Calculated properties

formula	symmetry	method	result
NiRuAs	P2_1/m, no. 11	r²SCAN	volume 12.9 Å³ per atom
La2AuIn2	C2/m, no. 12	r²SCAN	L* (CIELAB colour) 78; CIELAB a* -2; yellowness (b*) 6; C* 7
NiZn15	P-6m2, no. 187	r²SCAN	incompressibility 105 GPa
Sr4NiRuO8	Cmmm, no. 65	r2SCAN+U	plasma frequency 0.60 eV; rms Fermi velocity ⟨v_F²⟩^(1/2) 1.56 ×10⁵ m/s; resistivity–mean free path product (ρλ) 267 ×10⁻¹⁶ Ω m²; minimum plasma frequency 0.14 eV; Drude plasma energy (maximum over directions) 0.78 eV; resistivity–mean free path product along the best axis 168 ×10⁻¹⁶ Ω m²